Task: estimate the PBEsol (partly with r2SCAN force constants) + T-matrix and Boltzmann transport result for interstitial Al in 3C-SiC [F-43m] (charge +3, no free-carrier scattering) (remark: the same calculation in r2SCAN missed its lab check on dopants that give free carriers; the defect's scattering is probably a little low; may not be converged in the phonon mesh).
Answer: lattice thermal conductivity at 300 K (1e17 defects/cm³) 482 W/(m K), lattice thermal conductivity at 300 K (1e18 defects/cm³) 474 W/(m K), lattice thermal conductivity at 300 K (1e19 defects/cm³) 418 W/(m K), lattice thermal conductivity at 300 K (1e20 defects/cm³) 264 W/(m K) and lattice thermal conductivity at 300 K (1e21 defects/cm³) 124 W/(m K)